At the DFT (r2SCAN) level, Pt₂TiZn (space group No. 59) shows a plasma energy of 4.20 eV, an rms Fermi velocity ⟨v_F²⟩^(1/2) of 5.40 ×10⁵ m/s, a product of electrical resistivity ρ and carrier mean free path λ of 15.6 ×10⁻¹⁶ Ω m², a min. plasma freq. of 3.10 eV, a plasma frequency along the direction where it is highest of 5.12 eV and a resistivity × MFP along the best axis of 10.6 ×10⁻¹⁶ Ω m².
At the DFT (r2SCAN) level, YAl2N3 (space group Cmc21) shows a bulk modulus B of 176 GPa.